formula & symmetry & case & functional & result & measured \\
\hline
NiSi$_{2}$ & Fm$\bar{3}$m & [001] axis strained uniaxially by +3.6% & PBEsol & mass per unit volume 4.840 g/cm3; mean nearest-neighbor separation 2.340 Å; shortest Si–neighbor distance in the first coordination shell 2.340 Å; distance from silicon to the furthest atom in its first coordination sphere 2.340 Å; ⟨ε$_{⊥}$⟩ -1.413 % & unstrained NiSi2 (cubic, Fm-3m): density 4.83 g/cm³ (298 K) \\
Ni$_{2}$SSe & R$\bar{3}$m & - & PBEsol & θ$_{D}$ from elastic constants 353.7 K & - \\
MgCaO2 & R-3m & -1% biaxial strain in the (11-20) plane & CHGNet 0.3.0 (machine-learned potential) & cell volume per atom 11.7 A^3/atom & - \\
Ta3Si3CGe5 & P3m1 & - & PBEsol & mass per unit volume 7.083 g/cm3; mean nearest-neighbor separation 2.319 Å; lattice constant a 3.598 Å; average distance from the Ta site to the atoms in its nearest-neighbour shell 2.376 Å & - \\
Si$_{9}$Sn$_{5}$ & R3m & [11$\bar{2}$0] axis strained uniaxially by -2.4% & PET-OMAD-S (machine-learned potential) & strain energy E$_{s}$ 3.988 meV per atom; uniaxial normal stress (compression negative) -2.167 GPa & - \\
MoS$_{4}$W & R3m & [1$\bar{1}$00] axis strained uniaxially by -0.75% & PBE+D3(BJ) & strain energy E$_{s}$ 0.752 meV per atom; uniaxial normal stress (compression negative) -1.734 GPa & - \\
hexagonal Ga2AlBi3 & P63mc, hexagonal & - & PBE & mass per unit volume 6.562 g/cm3; mean nearest-neighbor separation 2.787 Å; lattice constant a 4.551 Å; length of lattice vector c 22.39 Å; average distance from the Bi site to its 4 nearest neighbors 2.791 Å & - \\
Mg$_{4}$O$_{7}$Zn$_{3}$ & R$\bar{3}$m & [1$\bar{1}$00] axis strained uniaxially by -1.5% & SevenNet-0 (machine-learned potential) & cell volume per atom 9.8 A^3/atom & - \\
hexagonal Si$_{2}$W & - & - & HSE06 & theoretical E$_{gap}$ 0.44 eV & Si2W (hexagonal, P6222): band gap 0.4 eV (film, resistivity vs temperature) \\
B2 AuCd & Pm-3m & - & PBEsol & DOS within ~0.2 eV of E$_{F}$ 0.242 states/eV per atom; ⟨v$_{F}$⟩ 15.17 10⁵ m/s & - \\
Ag3In3Sb2 & Pmm2 & at 4 GPa & PBE & DOS within ~0.2 eV of E$_{F}$ 0.391 states/eV per atom & - \\
InO$_{6}$Sr$_{2}$Ta & P4/mmm & - & PBEsol & ΔH$_{f}$ -2.69 eV per atom & - \\
InNaO & P4/mmm & +2.25% biaxial strain in (110), no Poisson relaxation & PET-MAD-S 1.6 (machine-learned potential) & strain energy E$_{s}$ 9.076 meV per atom; avg. in-plane stress (+ = tension) 3.709 GPa & - \\
La$_{2}$O$_{6}$PbTi & R$\bar{3}$ & +3.6% biaxial strain in (0001), no Poisson relaxation & PBE & hole effective mass m$_{h}$* harmonically averaged over directions 1.716 m_0; strain energy E$_{s}$ 31.36 meV per atom; avg. in-plane stress (+ = tension) 8.556 GPa & - \\
Al$_{2}$AsGaSb$_{2}$ & P3m1 & - & PET-OMat-S (machine-learned potential) & elastic constant C$_{44}$ 28.03 GPa; ν$_{H}$ 0.248; empirically predicted hardness H$_{V}$ 4.730 GPa; longitudinal sound speed in the polycrystalline material 4.611 km s⁻¹; transverse elastic wave velocity in the polycrystal 2.670 km s⁻¹; θ$_{D}$ from elastic constants 291.1 K & - \\
Ag$_{7}$In$_{3}$ & P3m1 & [0001] axis strained uniaxially by -0.8% & PET-MAD-S 1.6 (machine-learned potential) & strain energy E$_{s}$ 0.224 meV per atom; uniaxial normal stress (compression negative) -0.434 GPa & - \\